1. MgAgSe$_2$O$_6$ (C2/m), selenium-site bismuth, site fraction 1/6: mBEEF (remark: doubtful: the average over energy may be far from the value at the Fermi level itself, and can even change the other way) DOS within ~0.4 eV of E$_F$ 0.261 states/eV per atom
2. Co$_5$NiAg$_2$ (Cm), neutral silver vacancy (next to 2 Ag and 11 Co), 24 atoms per supercell: DFT (PBEsol) DOS within ~0.4 eV of E$_F$ 1.096 states/eV per atom, spin polarisation near the Fermi level -68.54 %, cell spin magnetic moment 26.86 Bohr magnetons, largest on-site spin moment 1.756 Bohr magnetons
3. AlPS$_4$ (C2/m), 2D form, 3L: DFT-LDA calculated minimum direct band gap 2.135 eV
4. SnTaNbO$_6$(010) slab (Cm), 5.8 Å thick film: HSE06 hybrid DFT average nearest-neighbour interatomic distance 1.873 Å, z$_{max}$ − z$_{min}$ of the slab's atomic positions 5.852 Å, minimum atomic pair distance r$_{min}$ 1.723 Å
5. MnNi4Ge (C2/m): HSE06 hybrid DFT (remark: doubtful: it includes the strain energy of another functional's geometry) formation energy per atom -0.22 eV/atom
6. Ti6Ga2C (Fm-3m), (111) surface, 18.7 Å film: r2SCAN meta-GGA total magnetic moment per atom 0.41 Bohr magnetons per atom
7. AuCu(110) slab (Pm$\bar{3}$m), 6.5 Å thick film: WC (remark: doubtful) DOS within ~0.2 eV of E$_F$ 0.312 states/eV per atom
8. Nb2CoSi2 (C2/m), (010) surface, 7.3 Å film: DFT (PBEsol) E$_{surf}$ 2.98 J m⁻²